Simulation summary

## C12H12N2OS (space group P21)
r2SCAN+rVV10 results
per-atom electron population of the occupied N(2p) states: 3.7
mean energy of the filled nitrogen 2p states measured from the valence band edge: -6.45 eV
per-atom electron population of the occupied S(3p) states: 4.4
mean energy of the filled sulfur 3p states measured from the valence band edge: -1.95 eV

## neodymium copper germanide NdCuGe2 (space group Cmcm)
r2SCAN meta-GGA results
per-atom electron population of the occupied Nd(5d) states: 2.3
Nd 5d-band center vs. EF (occupied states): -2.77 eV
per-atom electron population of the occupied Cu(3d) states: 9.7
Cu 3d-band center vs. EF (occupied states): -3.90 eV
per-atom electron population of the occupied Ge(4s) states: 1.4
Ge 4s-band center vs. EF (occupied states): -9.05 eV

## barium calcium arsenide BaCa5As4 (space group C2/m)
r2SCAN+rVV10 results
per-atom electron population of the occupied Ba(5p) states: 6.0
mean energy of the filled barium 5p states measured from the valence band edge: -13.16 eV
per-atom electron population of the occupied As(4s) states: 1.8
mean energy of the filled arsenic 4s states measured from the valence band edge: -9.69 eV
per-atom electron population of the occupied As(4p) states: 5.0
mean energy of the filled arsenic 4p states measured from the valence band edge: -1.64 eV

## CH6Br3CaN3 (space group Pnma)
r2SCAN+rVV10 results
per-atom electron population of the occupied Br(4p) states: 5.7
mean energy of the filled bromine 4p states measured from the valence band edge: -0.83 eV

## CeI2Br (space group P21/m)
r2SCAN+U results
per-atom electron population of the occupied Ce(5d) states: 1.7
per-atom electron population of the occupied Ce(4f) states: 1.2
mean energy of the filled cerium 4f states measured from the valence band edge: -0.38 eV
per-atom electron population of the occupied I(5p) states: 5.3
mean energy of the filled iodine 5p states measured from the valence band edge: -1.58 eV
per-atom electron population of the occupied Br(4p) states: 5.3

## cesium lanthanum dysprosium selenide Cs3LaDy2Se6 (space group C2/m)
r2SCAN+rVV10 results
per-atom electron population of the occupied Se(4p) states: 4.9
mean energy of the filled selenium 4p states measured from the valence band edge: -1.32 eV

## thallium barium yttrium oxide TlBa2YO5 (space group Cmc21)
r2SCAN meta-GGA results
per-atom electron population of the occupied Tl(6s) states: 0.9
mean energy of the filled thallium 6s states measured from the valence band edge: -5.22 eV
per-atom electron population of the occupied Tl(6p) states: 0.8
mean energy of the filled thallium 6p states measured from the valence band edge: -2.56 eV
per-atom electron population of the occupied Ba(5p) states: 5.9
mean energy of the filled barium 5p states measured from the valence band edge: -10.51 eV

## intermetallic VIrGa (space group Cmcm)
r2SCAN meta-GGA results
per-atom electron population of the occupied Ga(4p) states: 2.4
Ga 4p-band center vs. EF (occupied states): -4.20 eV

## intermetallic Sr2RhAg3Sn4 (space group P-4m2)
r2SCAN meta-GGA results
per-atom electron population of the occupied Rh(4d) states: 8.6
Rh 4d-band center vs. EF (occupied states): -2.08 eV
per-atom electron population of the occupied Ag(4d) states: 9.8
Ag 4d-band center vs. EF (occupied states): -5.39 eV
per-atom electron population of the occupied Sn(5s) states: 1.6
Sn 5s-band center vs. EF (occupied states): -7.48 eV

## Na2Ag2UTe4 (space group C2/m)
r2SCAN+rVV10 results
per-atom electron population of the occupied Ag(4d) states: 9.9
Ag 4d-band center vs. EF (occupied states): -4.73 eV
per-atom electron population of the occupied U(6d) states: 2.5
per-atom electron population of the occupied U(5f) states: 3.0
U 5f-band center vs. EF (occupied states): -1.10 eV
per-atom electron population of the occupied Te(5s) states: 1.7

## intermetallic PrPdSn (space group Pnma)
r2SCAN meta-GGA results
per-atom electron population of the occupied Pr(5d) states: 2.1
Pr 5d-band center vs. EF (occupied states): -2.09 eV
per-atom electron population of the occupied Pd(4d) states: 9.3
Pd 4d-band center vs. EF (occupied states): -3.07 eV
per-atom electron population of the occupied Sn(5s) states: 1.4
Sn 5s-band center vs. EF (occupied states): -7.51 eV

## L21 Ir2MnGa
r2SCAN meta-GGA results
per-atom electron population of the occupied Ga(4p) states: 2.4
Ga 4p-band center vs. EF (occupied states): -4.77 eV

## C10H24AlN3 (space group P-1)
r2SCAN+rVV10 results
per-atom electron population of the occupied C(2p) states: 3.2
mean energy of the filled carbon 2p states measured from the valence band edge: -4.94 eV

## intermetallic La3Mg3Pd2Au (space group P-62m)
r2SCAN meta-GGA results
per-atom electron population of the occupied La(5d) states: 2.4
La 5d-band center vs. EF (occupied states): -1.87 eV
per-atom electron population of the occupied La(4f) states: 0.2
La 4f-band center vs. EF (occupied states): -1.68 eV
per-atom electron population of the occupied Pd(4d) states: 9.3
Pd 4d-band center vs. EF (occupied states): -3.33 eV

## YbNi4P2 (space group P42/mnm)
r2SCAN meta-GGA results
per-atom electron population of the occupied Yb(5d) states: 2.4
per-atom electron population of the occupied Yb(4f) states: 13.6
Yb 4f-band center vs. EF (occupied states): -0.40 eV
per-atom electron population of the occupied Ni(3d) states: 8.8
Ni 3d-band center vs. EF (occupied states): -2.20 eV
per-atom electron population of the occupied P(3p) states: 3.8

## intermetallic Sc3Pd2Al9 (space group Immm)
r2SCAN meta-GGA results
per-atom electron population of the occupied Sc(3d) states: 1.9
Sc 3d-band center vs. EF (occupied states): -1.96 eV
per-atom electron population of the occupied Pd(4d) states: 9.3
Pd 4d-band center vs. EF (occupied states): -4.36 eV
per-atom electron population of the occupied Al(3p) states: 2.3
Al 3p-band center vs. EF (occupied states): -3.63 eV

## rubidium potassium tantalum telluride RbK2TaTe4 (space group I-42m)
r2SCAN+rVV10 results
per-atom electron population of the occupied Te(5s) states: 1.8
mean energy of the filled tellurium 5s states measured from the valence band edge: -9.99 eV
per-atom electron population of the occupied Te(5p) states: 4.7
mean energy of the filled tellurium 5p states measured from the valence band edge: -1.50 eV

## AgTe2Se (space group R3m)
r2SCAN+rVV10 results
per-atom electron population of the occupied Ag(4d) states: 9.7
Ag 4d-band center vs. EF (occupied states): -4.75 eV
per-atom electron population of the occupied Te(5s) states: 1.9
Te 5s-band center vs. EF (occupied states): -11.85 eV
per-atom electron population of the occupied Te(5p) states: 4.0
Te 5p-band center vs. EF (occupied states): -3.80 eV

## intermetallic Y2PtAuGa4 (space group Amm2)
r2SCAN meta-GGA results
per-atom electron population of the occupied Ga(4s) states: 1.1
Ga 4s-band center vs. EF (occupied states): -7.05 eV
per-atom electron population of the occupied Ga(4p) states: 2.3
Ga 4p-band center vs. EF (occupied states): -3.41 eV

## scheelite-type NaBiW2O8 (space group I-4)
r2SCAN meta-GGA results
per-atom electron population of the occupied Bi(6s) states: 1.8
mean energy of the filled bismuth 6s states measured from the valence band edge: -7.94 eV
per-atom electron population of the occupied Bi(6p) states: 1.1
mean energy of the filled bismuth 6p states measured from the valence band edge: -4.37 eV
per-atom electron population of the occupied W(5d) states: 3.1
mean energy of the filled tungsten 5d states measured from the valence band edge: -4.17 eV

## intermetallic Sc4RhGa3 (space group P4/mmm)
r2SCAN meta-GGA results
per-atom electron population of the occupied Sc(3d) states: 1.9
Sc 3d-band center vs. EF (occupied states): -2.12 eV
per-atom electron population of the occupied Rh(4d) states: 8.4
Rh 4d-band center vs. EF (occupied states): -2.89 eV
per-atom electron population of the occupied Ga(4s) states: 1.2
Ga 4s-band center vs. EF (occupied states): -6.73 eV

## intermetallic CoIr4Ga3 (space group I4/mmm)
r2SCAN meta-GGA results
per-atom electron population of the occupied Co(3d) states: 7.6
Co 3d-band center vs. EF (occupied states): -2.16 eV
per-atom electron population of the occupied Ir(5d) states: 8.1
Ir 5d-band center vs. EF (occupied states): -3.28 eV
per-atom electron population of the occupied Ga(4s) states: 1.0
Ga 4s-band center vs. EF (occupied states): -8.39 eV

## Rb2ZnGe2O6 (space group C2221)
r2SCAN meta-GGA results
per-atom electron population of the occupied Rb(4p) states: 6.0
mean energy of the filled rubidium 4p states measured from the valence band edge: -8.87 eV
per-atom electron population of the occupied Zn(3d) states: 9.9
mean energy of the filled zinc 3d states measured from the valence band edge: -3.72 eV
per-atom electron population of the occupied Ge(4s) states: 0.5
mean energy of the filled germanium 4s states measured from the valence band edge: -6.97 eV

## Ca2MnGaS5 (space group Cmc21)
r2SCAN meta-GGA results
per-atom electron population of the occupied Mn(3d) states: 5.3
mean energy of the filled manganese 3d states measured from the valence band edge: -3.16 eV
per-atom electron population of the occupied Ga(4s) states: 0.9
mean energy of the filled gallium 4s states measured from the valence band edge: -8.36 eV
per-atom electron population of the occupied Ga(4p) states: 1.7
per-atom electron population of the occupied S(3p) states: 5.0

## palladium gold telluride Pd6Au3Te (space group P21/m)
r2SCAN meta-GGA results
per-atom electron population of the occupied Pd(4d) states: 9.4
Pd 4d-band center vs. EF (occupied states): -2.44 eV
per-atom electron population of the occupied Au(5d) states: 9.7
Au 5d-band center vs. EF (occupied states): -3.96 eV
per-atom electron population of the occupied Te(5s) states: 1.7
Te 5s-band center vs. EF (occupied states): -12.49 eV

## Y3RhIr2Ga2Sn (space group Amm2)
r2SCAN meta-GGA results
per-atom electron population of the occupied Ga(4s) states: 1.2
Ga 4s-band center vs. EF (occupied states): -6.63 eV
per-atom electron population of the occupied Ga(4p) states: 2.1
Ga 4p-band center vs. EF (occupied states): -2.82 eV
per-atom electron population of the occupied Sn(5s) states: 1.3
Sn 5s-band center vs. EF (occupied states): -8.05 eV

## Zn4B6O12Te (space group I-43m)
r2SCAN meta-GGA results
per-atom electron population of the occupied Zn(3d) states: 10
mean energy of the filled zinc 3d states measured from the valence band edge: -4.68 eV
per-atom electron population of the occupied B(2p) states: 1.1
mean energy of the filled boron 2p states measured from the valence band edge: -6.39 eV
per-atom electron population of the occupied O(2p) states: 5.0
mean energy of the filled oxygen 2p states measured from the valence band edge: -3.85 eV

## intermetallic CaLa2Ru (space group R3m)
r2SCAN meta-GGA results
per-atom electron population of the occupied La(5d) states: 2.2
La 5d-band center vs. EF (occupied states): -1.60 eV
per-atom electron population of the occupied La(4f) states: 0.2
La 4f-band center vs. EF (occupied states): -1.57 eV
per-atom electron population of the occupied Ru(4d) states: 7.5
Ru 4d-band center vs. EF (occupied states): -1.82 eV

## NdPt4Ge12 (space group Im-3)
r2SCAN meta-GGA results
per-atom electron population of the occupied Ge(4p) states: 2.6
Ge 4p-band center vs. EF (occupied states): -3.28 eV

## C16H13FO2S (space group P-1)
r2SCAN+rVV10 results
per-atom electron population of the occupied C(2p) states: 2.8
mean energy of the filled carbon 2p states measured from the valence band edge: -5.09 eV
per-atom electron population of the occupied H(1s) states: 0.7
mean energy of the filled hydrogen 1s states measured from the valence band edge: -5.86 eV
per-atom electron population of the occupied O(2p) states: 4.5
mean energy of the filled oxygen 2p states measured from the valence band edge: -4.28 eV

## LaMgPt2Zn2 (space group P-3m1)
r2SCAN meta-GGA results
per-atom electron population of the occupied La(5d) states: 2.2
La 5d-band center vs. EF (occupied states): -2.63 eV
per-atom electron population of the occupied La(4f) states: 0.2
La 4f-band center vs. EF (occupied states): -1.92 eV
per-atom electron population of the occupied Pt(5d) states: 9.3
Pt 5d-band center vs. EF (occupied states): -3.35 eV

## intermetallic Nb14RhSn (space group Cmmm)
r2SCAN meta-GGA results
per-atom electron population of the occupied Sn(5p) states: 2.8
Sn 5p-band center vs. EF (occupied states): -3.43 eV